Computed values

Ni4Ir (space group I4/m) | r²SCAN | magnetic moment per atom 0.76 Bohr magnetons per atom
LiBaN (space group P42/mmc), (110) surface | r²SCAN | surface energy 0.49 J m-2
MgSiF6 (space group R-3) | AFQMC on cohesion (with the RPA's size correction) | cohesive energy from auxiliary-field quantum Monte Carlo 5.06 eV/atom | correlation share of E_coh 25 %
stannite Cu2ZnSiTe4 | AFQMC on cohesion (against r2SCAN) | AFQMC correction to the cohesive energy 0.02 eV/atom
YBi2Cu2O4Se2 (space group I4/mmm) | r2SCAN+rVV10 | magnetic moment per atom 0.00 Bohr magnetons per atom
Zr2N2Se (space group P63/mmc) | diffusion Monte Carlo on cohesion (with LDA's fixed nodes) | DMC atomization energy per atom 6.70 eV/atom
antifluorite Ag2Te (space group Fm-3m) | HSE (remark: without spin-orbit coupling) | theoretical energy gap 0.06 eV [measured: Ag2Te (P21/c): band gap 0.06 eV]
angelellite (Fe4O3(AsO4)2) (space group P-1) | UppASD on a fit to orders in HSE06 | Néel temperature used in the spin-dynamics simulation 99 K
Rb2Cu2Cl5 (space group Ima2) | HSE (remark: the magnetic order is undecided) | highest magnetic moment on any atom 0.49 μB | saturation magnetisation μ_0M_s 0.02 T | ferromagnetic stabilization energy relative to the lowest competing magnetic order 17 meV per magnetic atom
AcVO4 (space group I4_1/amd) | r2SCAN+U | mean atomic volume 16.4 A^3/atom
CaAsP2 (space group P-1) | the RPA on formation and cohesion (on r2SCAN's orbitals) | cohesive energy in the random-phase approximation 3.42 eV/atom
antiperovskite Sc3AlC (space group Pm-3m) | r²SCAN | mean atomic volume 18.2 A^3/atom
CoSeO4·5H2O (space group P-1) | r2SCAN+U | elastic shear modulus 16 GPa | elastic modulus 42 GPa
Y2ScN3 (space group P-3m1), (10-12) facet | r²SCAN | ionization potential (IP) 3.36 eV
Na2PtH6 (space group Fm-3m) | r²SCAN | magnetic moment per atom 0.00 Bohr magnetons per atom
SrCoF5 (space group P21/c) | r2SCAN+U | highest magnetic moment on any atom 3.11 μB | saturation magnetisation μ_0M_s 0.00 T | ferromagnetic stabilization energy relative to the lowest competing magnetic order -30 meV per magnetic atom